Computed values

[DFT (r2SCAN)] Pt_Ta in a-Ta₇₅Si₂₅, site-averaged (remark: a learned potential made the glass): Bader charge of Pt = -1.82 e, Bader volume of Pt = 21.5 Å³, magnetic moment of Pt = 0 μB, distance from Pt to its nearest atom = 2.39 Å
[DFT (r2SCAN)] niobium nitride (P-6m2, No. 187), platinum diffusion by exchange with a vacancy, on the Nb sublattice, in a pair with one Nb vacancy: Bader charge of Pt (in the lowest state) = 0.18 e, magnetic moment of Pt (in the lowest state) = 0 μB, relaxation volume (in the lowest state) = -1.8 Å³, shortest Pt-N distance (in the lowest state) = 2.00 Å
[DFT (r2SCAN)] molybdenum monocarbide (P-6m2, No. 187), one excess Pt atom, on a C site, having kicked out the C atom: Bader charge of Pt = -0.63 e, magnetic moment of Pt = 0 μB, relaxation volume = 21.2 Å³, shortest Pt-C distance = 2.01 Å, shortest Pt-Mo distance = 2.36 Å
[r2SCAN on r2SCAN+rVV10 geometries] bare Pt(111), surface Pt atom (bonded to 9 Pt, and to Ti of the adsorbate; 0.1 Å above the adsorbate-free surface's top heavy atom) beside the adsorbed product of the step TiCl4 → TiCl3* + Cl*, coverage 0.94 per nm² (remark: the program warned about the relaxation's electronic state; the product may have lower forms): Bader charge of Pt (ground state) = -0.30 e, Bader charge of Pt (with the core hole, counting its charge) = -0.23 e